DFT results

Calculations on non-crystalline Si<sub>32.3</sub>Ca<sub>8.1</sub>O<sub>33.4</sub>N<sub>26.2</sub> with r²SCAN+rVV10 (remark: a learned potential made the glass) yield a harmonic vibrational heat capacity per unit mass at 500 K of 0.932 J/g·K and a harmonic vibrational heat capacity per unit mass at 600 K of 0.991 J/g·K.
With r²SCAN+rVV10, we obtain for amorphous Nb27Te73 oxide (remark: a learned potential made the glass) a harmonic vibrational heat capacity per unit mass at 500 K of 0.460 J/g·K and a harmonic vibrational heat capacity per unit mass at 600 K of 0.474 J/g·K.
Calculations on amorphous Ge11Se81S8 with r²SCAN+rVV10 (remark: a learned potential made the glass) yield a harmonic vibrational heat capacity per unit mass at 100 K of 0.230 J/g·K, a harmonic vibrational heat capacity per unit mass at 150 K of 0.273 J/g·K, a harmonic vibrational heat capacity per unit mass at 200 K of 0.296 J/g·K, a harmonic vibrational heat capacity per unit mass at 250 K of 0.308 J/g·K, a harmonic vibrational heat capacity per unit mass at 300 K of 0.316 J/g·K and a harmonic vibrational heat capacity per unit mass at 400 K of 0.324 J/g·K.
Calculations on amorphous Fe65Ni19B16 with DFT (r2SCAN) (remark: a learned potential made the glass) yield a harmonic vibrational heat capacity per unit mass at 500 K of 0.481 J/g·K and a harmonic vibrational heat capacity per unit mass at 600 K of 0.489 J/g·K.
Calculations on non-crystalline Pb<sub>18.4</sub>Bi<sub>15.6</sub>W<sub>6</sub>O<sub>59.9</sub> with r²SCAN+rVV10 (remark: a learned potential made the glass) yield a harmonic vibrational heat capacity per unit mass at 100 K of 0.133 J/g·K, a harmonic vibrational heat capacity per unit mass at 150 K of 0.170 J/g·K, a harmonic vibrational heat capacity per unit mass at 200 K of 0.196 J/g·K, a harmonic vibrational heat capacity per unit mass at 250 K of 0.214 J/g·K, a harmonic vibrational heat capacity per unit mass at 300 K of 0.227 J/g·K and a harmonic vibrational heat capacity per unit mass at 400 K of 0.243 J/g·K.
Calculations on non-crystalline Y<sub>21.8</sub>Hf<sub>17.9</sub>O<sub>44</sub>N<sub>16.3</sub> with r²SCAN+rVV10 (remark: a learned potential made the glass) yield a harmonic vibrational heat capacity per unit mass at 500 K of 0.374 J/g·K and a harmonic vibrational heat capacity per unit mass at 600 K of 0.384 J/g·K.
Calculations on amorphous In76Si13Sn6W5 oxide with r²SCAN+rVV10 (remark: a learned potential made the glass) yield a harmonic vibrational heat capacity per unit mass at 100 K of 0.169 J/g·K, a harmonic vibrational heat capacity per unit mass at 150 K of 0.243 J/g·K, a harmonic vibrational heat capacity per unit mass at 200 K of 0.301 J/g·K, a harmonic vibrational heat capacity per unit mass at 250 K of 0.344 J/g·K, a harmonic vibrational heat capacity per unit mass at 300 K of 0.376 J/g·K and a harmonic vibrational heat capacity per unit mass at 400 K of 0.418 J/g·K.
With r²SCAN+rVV10, we obtain for amorphous La39Ti37Si24 oxide (remark: a learned potential made the glass) a harmonic vibrational heat capacity per unit mass at 500 K of 0.566 J/g·K and a harmonic vibrational heat capacity per unit mass at 600 K of 0.589 J/g·K.
Calculations on non-crystalline Si<sub>30.3</sub>Zr<sub>6.1</sub>Al<sub>1.9</sub>O<sub>33.3</sub>N<sub>28.3</sub> with r²SCAN+rVV10 (remark: a learned potential made the glass) yield a harmonic vibrational heat capacity per unit mass at 100 K of 0.193 J/g·K, a harmonic vibrational heat capacity per unit mass at 150 K of 0.326 J/g·K, a harmonic vibrational heat capacity per unit mass at 200 K of 0.443 J/g·K, a harmonic vibrational heat capacity per unit mass at 250 K of 0.543 J/g·K, a harmonic vibrational heat capacity per unit mass at 300 K of 0.626 J/g·K and a harmonic vibrational heat capacity per unit mass at 400 K of 0.748 J/g·K.
With DFT (r2SCAN), we obtain for amorphous Co75B20Ni5 (remark: a learned potential made the glass) a harmonic vibrational heat capacity per unit mass at 500 K of 0.478 J/g·K and a harmonic vibrational heat capacity per unit mass at 600 K of 0.486 J/g·K.
With r²SCAN+rVV10, we obtain for amorphous Sb34Ge31Te35 (remark: a learned potential made the glass) a harmonic vibrational heat capacity per unit mass at 100 K of 0.180 J/g·K, a harmonic vibrational heat capacity per unit mass at 150 K of 0.204 J/g·K, a harmonic vibrational heat capacity per unit mass at 200 K of 0.214 J/g·K, a harmonic vibrational heat capacity per unit mass at 250 K of 0.220 J/g·K, a harmonic vibrational heat capacity per unit mass at 300 K of 0.223 J/g·K and a harmonic vibrational heat capacity per unit mass at 400 K of 0.226 J/g·K.
With r²SCAN+rVV10, we obtain for amorphous Si61Al27B12 oxide (remark: a learned potential made the glass) a harmonic vibrational heat capacity per unit mass at 100 K of 0.270 J/g·K, a harmonic vibrational heat capacity per unit mass at 150 K of 0.426 J/g·K, a harmonic vibrational heat capacity per unit mass at 200 K of 0.558 J/g·K, a harmonic vibrational heat capacity per unit mass at 250 K of 0.669 J/g·K, a harmonic vibrational heat capacity per unit mass at 300 K of 0.763 J/g·K and a harmonic vibrational heat capacity per unit mass at 400 K of 0.905 J/g·K.
Calculations on amorphous Al62Y21Hf17 oxide with r²SCAN+rVV10 (remark: a learned potential made the glass) yield a harmonic vibrational heat capacity per unit mass at 500 K of 0.608 J/g·K and a harmonic vibrational heat capacity per unit mass at 600 K of 0.635 J/g·K.
Calculations on non-crystalline Si<sub>21.7</sub>B<sub>13.9</sub>O<sub>64.3</sub> with r²SCAN+rVV10 (remark: a learned potential made the glass) yield a harmonic vibrational heat capacity per unit mass at 100 K of 0.291 J/g·K, a harmonic vibrational heat capacity per unit mass at 150 K of 0.440 J/g·K, a harmonic vibrational heat capacity per unit mass at 200 K of 0.570 J/g·K, a harmonic vibrational heat capacity per unit mass at 250 K of 0.682 J/g·K, a harmonic vibrational heat capacity per unit mass at 300 K of 0.779 J/g·K and a harmonic vibrational heat capacity per unit mass at 400 K of 0.934 J/g·K.
With r²SCAN+rVV10, we obtain for amorphous Sn55Ga25Si20 oxide (remark: a learned potential made the glass) a harmonic vibrational heat capacity per unit mass at 100 K of 0.173 J/g·K, a harmonic vibrational heat capacity per unit mass at 150 K of 0.263 J/g·K, a harmonic vibrational heat capacity per unit mass at 200 K of 0.335 J/g·K, a harmonic vibrational heat capacity per unit mass at 250 K of 0.391 J/g·K, a harmonic vibrational heat capacity per unit mass at 300 K of 0.433 J/g·K and a harmonic vibrational heat capacity per unit mass at 400 K of 0.490 J/g·K.
Calculations on non-crystalline Si<sub>32.6</sub>La<sub>5.6</sub>Al<sub>2</sub>O<sub>26.3</sub>N<sub>33.5</sub> with r²SCAN+rVV10 (remark: a learned potential made the glass) yield a harmonic vibrational heat capacity per unit mass at 500 K of 0.750 J/g·K and a harmonic vibrational heat capacity per unit mass at 600 K of 0.799 J/g·K.
Calculations on non-crystalline Si<sub>19.6</sub>Y<sub>12</sub>Al<sub>8.4</sub>O<sub>40.8</sub>N<sub>19.2</sub> with r²SCAN+rVV10 (remark: a learned potential made the glass) yield a harmonic vibrational heat capacity per unit mass at 500 K of 0.744 J/g·K and a harmonic vibrational heat capacity per unit mass at 600 K of 0.785 J/g·K.
Calculations on amorphous Fe69P24B7 with DFT (r2SCAN) (remark: a learned potential made the glass) yield a harmonic vibrational heat capacity per unit mass at 100 K of 0.249 J/g·K, a harmonic vibrational heat capacity per unit mass at 150 K of 0.350 J/g·K, a harmonic vibrational heat capacity per unit mass at 200 K of 0.410 J/g·K, a harmonic vibrational heat capacity per unit mass at 250 K of 0.446 J/g·K, a harmonic vibrational heat capacity per unit mass at 300 K of 0.469 J/g·K and a harmonic vibrational heat capacity per unit mass at 400 K of 0.495 J/g·K.
With r²SCAN+rVV10, we obtain for non-crystalline Zn<sub>23.7</sub>In<sub>15.2</sub>Al<sub>5.8</sub>O<sub>55.3</sub> (remark: a learned potential made the glass) a harmonic vibrational heat capacity per unit mass at 100 K of 0.204 J/g·K, a harmonic vibrational heat capacity per unit mass at 150 K of 0.294 J/g·K, a harmonic vibrational heat capacity per unit mass at 200 K of 0.363 J/g·K, a harmonic vibrational heat capacity per unit mass at 250 K of 0.413 J/g·K, a harmonic vibrational heat capacity per unit mass at 300 K of 0.449 J/g·K and a harmonic vibrational heat capacity per unit mass at 400 K of 0.495 J/g·K.
Calculations on non-crystalline Si<sub>17.9</sub>La<sub>7.5</sub>B<sub>6.8</sub>Ge<sub>3.6</sub>O<sub>64.3</sub> with r²SCAN+rVV10 (remark: a learned potential made the glass) yield a harmonic vibrational heat capacity per unit mass at 100 K of 0.225 J/g·K, a harmonic vibrational heat capacity per unit mass at 150 K of 0.331 J/g·K, a harmonic vibrational heat capacity per unit mass at 200 K of 0.416 J/g·K, a harmonic vibrational heat capacity per unit mass at 250 K of 0.487 J/g·K, a harmonic vibrational heat capacity per unit mass at 300 K of 0.545 J/g·K and a harmonic vibrational heat capacity per unit mass at 400 K of 0.632 J/g·K.
Calculations on non-crystalline Ta<sub>18.2</sub>Ti<sub>12.1</sub>O<sub>69.7</sub> with r²SCAN+rVV10 (remark: a learned potential made the glass) yield a harmonic vibrational heat capacity per unit mass at 500 K of 0.438 J/g·K and a harmonic vibrational heat capacity per unit mass at 600 K of 0.455 J/g·K.
Calculations on non-crystalline SiCNO (atomic ratio Si:C:N:O = 22:54:14:10, mass density 2.592 g cm⁻³) with r²SCAN+rVV10 (remark: a learned potential made the glass) yield a harmonic vibrational heat capacity per unit mass at 500 K of 1.08 J/g·K and a harmonic vibrational heat capacity per unit mass at 600 K of 1.19 J/g·K.
Calculations on non-crystalline GeSbTeSe (atomic ratio Ge:Sb:Te:Se = 17:27:50:6) with r²SCAN+rVV10 (remark: a learned potential made the glass) yield a harmonic vibrational heat capacity per unit mass at 100 K of 0.179 J/g·K, a harmonic vibrational heat capacity per unit mass at 150 K of 0.199 J/g·K, a harmonic vibrational heat capacity per unit mass at 200 K of 0.207 J/g·K, a harmonic vibrational heat capacity per unit mass at 250 K of 0.211 J/g·K, a harmonic vibrational heat capacity per unit mass at 300 K of 0.214 J/g·K and a harmonic vibrational heat capacity per unit mass at 400 K of 0.216 J/g·K.
With r²SCAN+rVV10, we obtain for amorphous Ta44Ti30Si21La5 oxide (remark: a learned potential made the glass) a harmonic vibrational heat capacity per unit mass at 100 K of 0.160 J/g·K, a harmonic vibrational heat capacity per unit mass at 150 K of 0.242 J/g·K, a harmonic vibrational heat capacity per unit mass at 200 K of 0.307 J/g·K, a harmonic vibrational heat capacity per unit mass at 250 K of 0.357 J/g·K, a harmonic vibrational heat capacity per unit mass at 300 K of 0.396 J/g·K and a harmonic vibrational heat capacity per unit mass at 400 K of 0.450 J/g·K.
Calculations on non-crystalline Zr<sub>12.6</sub>Hf<sub>12.3</sub>La<sub>10.2</sub>O<sub>65</sub> with r²SCAN+rVV10 (remark: a learned potential made the glass) yield a harmonic vibrational heat capacity per unit mass at 100 K of 0.149 J/g·K, a harmonic vibrational heat capacity per unit mass at 150 K of 0.220 J/g·K, a harmonic vibrational heat capacity per unit mass at 200 K of 0.273 J/g·K, a harmonic vibrational heat capacity per unit mass at 250 K of 0.311 J/g·K, a harmonic vibrational heat capacity per unit mass at 300 K of 0.338 J/g·K and a harmonic vibrational heat capacity per unit mass at 400 K of 0.372 J/g·K.
With r²SCAN+rVV10, we obtain for non-crystalline In<sub>31.5</sub>Zn<sub>5.2</sub>Sn<sub>3.6</sub>O<sub>59.7</sub> (remark: a learned potential made the glass) a harmonic vibrational heat capacity per unit mass at 500 K of 0.427 J/g·K and a harmonic vibrational heat capacity per unit mass at 600 K of 0.438 J/g·K.
With r²SCAN+rVV10, we obtain for amorphous La62Hf38 oxynitride with 35% N (remark: a learned potential made the glass) a harmonic vibrational heat capacity per unit mass at 100 K of 0.142 J/g·K, a harmonic vibrational heat capacity per unit mass at 150 K of 0.198 J/g·K, a harmonic vibrational heat capacity per unit mass at 200 K of 0.237 J/g·K, a harmonic vibrational heat capacity per unit mass at 250 K of 0.264 J/g·K, a harmonic vibrational heat capacity per unit mass at 300 K of 0.283 J/g·K and a harmonic vibrational heat capacity per unit mass at 400 K of 0.306 J/g·K.
Calculations on non-crystalline Hf<sub>22.2</sub>Al<sub>14.3</sub>Sr<sub>5.5</sub>O<sub>31.3</sub>N<sub>26.7</sub> with r²SCAN+rVV10 (remark: a learned potential made the glass) yield a harmonic vibrational heat capacity per unit mass at 500 K of 0.383 J/g·K and a harmonic vibrational heat capacity per unit mass at 600 K of 0.398 J/g·K.
With r²SCAN+rVV10, we obtain for non-crystalline GeSbS (atomic ratio Ge:Sb:S = 8:26:66) (remark: a learned potential made the glass) a harmonic vibrational heat capacity per unit mass at 500 K of 0.410 J/g·K and a harmonic vibrational heat capacity per unit mass at 600 K of 0.415 J/g·K.
With r²SCAN+rVV10, we obtain for non-crystalline Si<sub>19.3</sub>Zr<sub>7.9</sub>B<sub>7.3</sub>O<sub>65.5</sub> (remark: a learned potential made the glass) a harmonic vibrational heat capacity per unit mass at 100 K of 0.246 J/g·K, a harmonic vibrational heat capacity per unit mass at 150 K of 0.372 J/g·K, a harmonic vibrational heat capacity per unit mass at 200 K of 0.478 J/g·K, a harmonic vibrational heat capacity per unit mass at 250 K of 0.565 J/g·K, a harmonic vibrational heat capacity per unit mass at 300 K of 0.638 J/g·K and a harmonic vibrational heat capacity per unit mass at 400 K of 0.749 J/g·K.
With r²SCAN+rVV10, we obtain for non-crystalline Ta<sub>12.5</sub>Si<sub>12.2</sub>Hf<sub>6.6</sub>O<sub>68.8</sub> (remark: a learned potential made the glass) a harmonic vibrational heat capacity per unit mass at 500 K of 0.431 J/g·K and a harmonic vibrational heat capacity per unit mass at 600 K of 0.452 J/g·K.
With r²SCAN+rVV10, we obtain for non-crystalline GeAsTeSe (atomic ratio Ge:As:Te:Se = 25:14:6:55) (remark: a learned potential made the glass) a harmonic vibrational heat capacity per unit mass at 100 K of 0.214 J/g·K, a harmonic vibrational heat capacity per unit mass at 150 K of 0.257 J/g·K, a harmonic vibrational heat capacity per unit mass at 200 K of 0.278 J/g·K, a harmonic vibrational heat capacity per unit mass at 250 K of 0.289 J/g·K, a harmonic vibrational heat capacity per unit mass at 300 K of 0.296 J/g·K and a harmonic vibrational heat capacity per unit mass at 400 K of 0.303 J/g·K.